Calculated properties

La-substituted anatase TiO₂ with 2 La on the Ti sublattice and 1 vacancy on the O sublattice per 8 f.u., most favorable arrangement found, P1 symmetry, no external stress, a ≤ b in the ideal anatase frame | DFT-LDA (remark: the same calculation in r2SCAN+rVV10 missed its lab check; the anatase cell is probably only metastable; the anatase cell is partly reconstructed) | soft-mode frequency along b: 521 cm-1 | soft-mode frequency along c: 585 cm-1 | soft-mode share of the ionic permittivity along b: 0.12 | soft-mode share of the ionic permittivity along c: 0.14